Simulation summary

r²SCAN predicts that Co₈FeZr₃ (R3m) has a magnetic moment per atom of 1.1 Bohr magnetons per atom. r²SCAN gives ScZr3N (Pm-3m) a magnetic moment per atom of 0.0 Bohr magnetons per atom. r²SCAN gives SrGeO₃ (strontium germanate) (Pm-3m) a magnetic moment per atom of 0.0 Bohr magnetons per atom. r²SCAN gives Ga₈CoZr₂ (P4/mmm) a magnetic moment per atom of 0.0 Bohr magnetons per atom. HSEsol predicts that Al₂Ba₃P₄ (Pnma) has a magnetic moment per atom of 0.0 Bohr magnetons per atom. r²SCAN gives HgAs₂ (P6₃/mmc) a magnetic moment per atom of 0.0 Bohr magnetons per atom. r2SCAN+U predicts that CrRb₂O₃ (Cmcm) has a magnetic moment per atom of 0.0 Bohr magnetons per atom. r²SCAN predicts that Ag₃Mg₄ (I4/mmm) has a magnetic moment per atom of 0.0 Bohr magnetons per atom. r2SCAN+U+rVV10 predicts that MnMgCl₄ (R-3m) (remark: the magnetic order is undecided) has a magnetic moment per atom of 0.8 Bohr magnetons per atom. r²SCAN predicts that Al₃YN₄ (Cm) has a magnetic moment per atom of 0.0 Bohr magnetons per atom. HSE06 gives SnZn₂GeN₄ (Pmn2₁) a magnetic moment per atom of 0.0 Bohr magnetons per atom. r²SCAN gives InCuTeS (I2₁2₁2₁) a magnetic moment per atom of 0.0 Bohr magnetons per atom. r²SCAN predicts that KClO₄ (potassium chlorate(VII)) (Pnma) has a magnetic moment per atom of 0.0 Bohr magnetons per atom. r²SCAN gives TbPr₃O₆ (R-3) (remark: 4f moments left out) a magnetic moment per atom of 0.0 Bohr magnetons per atom. r2SCAN+rVV10 gives Cu₂SrGeS₄ (I-42m) a magnetic moment per atom of 0.0 Bohr magnetons per atom. r²SCAN gives Ba2YPaO6 (Fm-3m) a magnetic moment per atom of 0.0 Bohr magnetons per atom. r²SCAN predicts that MnCo3Ge2 (P-3m1) has a magnetic moment per atom of 1.0 Bohr magnetons per atom. r2SCANh predicts that GaSbO₄ (gallium antimonate) (Cmmm) has a magnetic moment per atom of 0.0 Bohr magnetons per atom. r²SCAN predicts that In₂ZnSiN₄ (I-42m) has a magnetic moment per atom of 0.0 Bohr magnetons per atom. r²SCAN gives Ti3Ru4Si (R-3m) a magnetic moment per atom of 0.0 Bohr magnetons per atom. r2SCAN+rVV10 predicts that ZnLuCsTe₃ (Cmcm) has a magnetic moment per atom of 0.0 Bohr magnetons per atom. r²SCAN gives CrGeO₄ (I4₁md) a magnetic moment per atom of 0.3 Bohr magnetons per atom. r²SCAN predicts that Ag2ZrAl (Fm-3m) has a magnetic moment per atom of 0.0 Bohr magnetons per atom. r2SCANh gives SnBeCu₂Te₄ (I-4) a magnetic moment per atom of 0.0 Bohr magnetons per atom. r2SCAN+rVV10 gives WMg₃O₆ (R-3) a magnetic moment per atom of 0.0 Bohr magnetons per atom. r²SCAN gives ZnErRbSe₃ (Cmcm) (remark: 4f moments left out) a magnetic moment per atom of 0.0 Bohr magnetons per atom. r²SCAN predicts that Al₇Cr (Fm-3m) has a magnetic moment per atom of 0.4 Bohr magnetons per atom. r2SCAN+U gives AlCrCl6 (C2) (remark: the magnetic order is undecided) a magnetic moment per atom of 0.4 Bohr magnetons per atom. r²SCAN gives Cu3O2 (R-3m) a magnetic moment per atom of 0.2 Bohr magnetons per atom. r2SCAN+rVV10 predicts that Bi₃Sr₉N₂ (P4/mmm) has a magnetic moment per atom of 0.0 Bohr magnetons per atom. r²SCAN predicts that Ca₂Ge₇O₁₆ (P-4b2) has a magnetic moment per atom of 0.0 Bohr magnetons per atom. r²SCAN predicts that SnFeAg₂Se₄ (I-42m) has a magnetic moment per atom of 0.0 Bohr magnetons per atom.